Calculated properties

We ran r2SCAN meta-GGA on HfTiMo2W2O18 in I4mm, No. 107 and found that its spin polarization ratio near the Fermi energy is -77.64 %.

We ran HSEsol on a chromium dopant on a cobalt site in Co3Si in P63/mmc, No. 194 (1 in 18) and found that its spin polarization ratio near the Fermi energy is -11.09 %, its total spin moment m_s of the cell is 29.92 μB and its maximum atom-resolved spin moment is 2.805 μB.

When the (110) surface of TaNbMoMn in P4mm, No. 99 (6.6 Å film) is calculated with HISS (remark: doubtful), the spin polarization ratio near the Fermi energy is -22.19 %.

When a (001)-cut slab of FeRh2Al8 (about 11 Å thick (on the ordered crystal's own axes), with Ga for the outermost Al) is calculated with r2SCAN meta-GGA (remark: doubtful), the spin polarization ratio near the Fermi energy is 5.53 %.

When an iron dopant on a nickel site in YbNi4Cd in F-43m, No. 216 (1 in 16) is calculated with HSE06 hybrid DFT, the spin polarization ratio near the Fermi energy is -38.61 % and the maximum atom-resolved spin moment is 3.262 μB.

We ran vdW-DF-C09 on a (110)-cut slab of Co2AlSi (about 8 Å thick (on the ordered crystal's own axes), with In for the outermost Al) (remark: doubtful: the smearing may have much effect on the result) and found that its spin polarization ratio near the Fermi energy is -6.39 % and its maximum atom-resolved spin moment is 0.210 μB.

We ran r2SCAN meta-GGA on Fe substituting for Nb in NbCo2 in Fd-3m (1 in 8) and found that its spin polarization ratio near the Fermi energy is -13.33 % and its maximum atom-resolved spin moment is 2.977 μB.

We ran DFT (PBEsol) on a neutral magnesium vacancy defect in MgCe in Pm-3m, No. 221 (32-atom cell) and found that its spin polarization ratio near the Fermi energy is 49.48 %, its total spin moment m_s of the cell is 11.14 μB and its maximum atom-resolved spin moment is 0.662 μB.

When a nickel dopant on a copper site in Pd4Cu in I4/mmm, No. 139 (1 in 5) is calculated with r2SCAN meta-GGA, the spin polarization ratio near the Fermi energy is -32.77 %, the total spin moment m_s of the cell is 7.285 μB and the maximum atom-resolved spin moment is 1.163 μB.

We ran DFT (PBEsol) on the (010) surface of Mg13Mn in C2/m, No. 12 (8.7 Å film) (remark: not the ground state; doubtful) and found that its spin polarization ratio near the Fermi energy is -21.09 %.

We ran DFT (PBEsol) on a vanadium dopant on a niobium site in Cs2NaNbOF5 in I4mm, No. 107 (1 in 4) (remark: doubtful: the run may have ended in a false, metastable or unconverged electronic or spin state) and found that its spin polarization ratio near the Fermi energy is 59.98 % and its total spin moment m_s of the cell is 2.15 μB.

We ran r2SCAN meta-GGA on MgNi2O4 in C2/m and found that its spin polarization ratio near the Fermi energy is 99.95 % and its maximum atom-resolved spin moment is 0.915 μB.

We ran SOGGA on an iron dopant on a manganese site in L12 MnPt3 (1 in 8) and found that its spin polarization ratio near the Fermi energy is 26.61 %, its total spin moment m_s of the cell is 33.93 μB and its maximum atom-resolved spin moment is 3.708 μB.

We ran r2SCAN meta-GGA on a neutral cerium vacancy defect in CeNiGa6 in P4/mmm, No. 123 (32-atom cell) (remark: doubtful) and found that its spin polarization ratio near the Fermi energy is 53.75 % and its total spin moment m_s of the cell is 1.863 μB.

We ran r2SCAN meta-GGA on a neutral yttrium vacancy defect in YZr2Ni9 in P4/mmm, No. 123 (48-atom cell) and found that its spin polarization ratio near the Fermi energy is -28.44 %, its total spin moment m_s of the cell is 2.481 μB and its maximum atom-resolved spin moment is 0.307 μB.

When Zr2Co12P7 in P-6, No. 174 is calculated with HSE06 hybrid DFT (remark: doubtful: the average over energy may be far from the value at the Fermi level itself, and can even change the other way), the spin polarization ratio near the Fermi energy is 56.39 %.

When Lu substituting for Hf in HfTiF6 in Fm-3m (1 in 4) is calculated with r2SCAN meta-GGA, the spin polarization ratio near the Fermi energy is 99.99 %, the total spin moment m_s of the cell is 7 μB and the maximum atom-resolved spin moment is 1.461 μB.

When AgSnCrSe3 in Cmcm, No. 63 is calculated with r2SCAN meta-GGA (remark: doubtful: differences from other cells or methods may come from unequal k-meshes, smearings or other settings), the spin polarization ratio near the Fermi energy is 66.37 %.

When neutral nitrogen in an interstitial position in Ta2VPd9 in P4/mmm, No. 123 (24-atom cell) is calculated with r2SCAN meta-GGA (remark: not the ground state), the spin polarization ratio near the Fermi energy is 23.04 % and the total spin moment m_s of the cell is 3.915 μB.

We ran r2SCAN meta-GGA on a gallium dopant on a cadmium site (site 3 of 3) in CuCd6InO8 in P-42m, No. 111 (1 in 12) (remark: doubtful) and found that its spin polarization ratio near the Fermi energy is -17.23 %.

We ran r2SCAN meta-GGA on a tantalum dopant on a vanadium site in VMo2S4 in P-1, No. 2 (1 in 4) and found that its spin polarization ratio near the Fermi energy is -8.78 %, its total spin moment m_s of the cell is 0.758 μB and its maximum atom-resolved spin moment is 2.100 μB.

When a neutral scandium antisite on the titanium site in Ba3ScTi2O9 in P-3m1, No. 164 (30-atom cell) is calculated with DFT (PBEsol) (remark: doubtful), the spin polarization ratio near the Fermi energy is -27.46 % and the total spin moment m_s of the cell is 2.478 μB.

We ran HSEsol on the (010) surface of CoCu7 in P21/m, No. 11 (5.0 Å film) (remark: doubtful) and found that its spin polarization ratio near the Fermi energy is 4.89 %.

When neutral oxygen in an interstitial position in Fr2CuF6 in Fm-3m, No. 225 (36-atom cell) is calculated with DFT (PBEsol), the spin polarization ratio near the Fermi energy is 75.45 %, the total spin moment m_s of the cell is 2 μB and the maximum atom-resolved spin moment is 2.014 μB.